With DD-RSH-CAM, we obtain for the point defect Ni_Ga in ordered Ga0.75Al0.25P (space group #215) (chemically ordered alloy) a shortest Ni–P separation, defect charge 0 of 2.36 Å, an off-centre displacement of the Ni atom at charge 0 of 0.06 Å, a shortest Ni–P separation, defect charge -1 of 2.36 Å and an off-centre displacement of the Ni atom at charge -1 of 0.10 Å.
Calculations on the point defect Ni_Al in ordered In0.25Al0.75P (space group #215) (chemically ordered alloy) with r²SCAN (remark: this charge state isn't settled) yield a shortest Ni–P separation, defect charge +1 of 2.22 Å and an off-centre displacement of the Ni atom at charge +1 of 0.08 Å.